Calculated properties

Cl-site Br (Br$_{\mathrm{Cl}}$) (next to 1 Mg and 2 Zn) in a sheet of Mg$_2$ZnCl$_6$ (sublattice concentration 1/18) was studied in GGA-PBE, where its E$_{vac}$ − E$_{CBM}$ equals 3.24 eV.
Within MS2, the (110) surface of antifluorite Na2Se [Fm-3m] (19.3 Å film) is found to have an E$_{vac}$ − E$_{CBM}$ of 2.28 eV.